| Crystal | System | Theory | Remark | Equilibrium charge state for EF = E_VBM of 4H-SiC [e] | q(EF = EC), 4H-SiC [e] |
|---|---|---|---|---|---|
| Si dangling bond (backed by three C) with As in place of the Si near the interface of nitrided SiO2 on the polar faces of 4H-SiC | depth 0.7 Å into 4H-SiC measured from interface 1, the (0001) Si face of 4H-SiC facing nitrided SiO2 | HISS | one site in one model; shallow levels aren't counted | 1 | 0.00 |